Simulation summary

Q: What does r2SCAN+U+rVV10 give for orthorhombic CuMg$_2$O$_3$ (Immm, #71)?
A: The calculated least direct gap is 1.34 eV.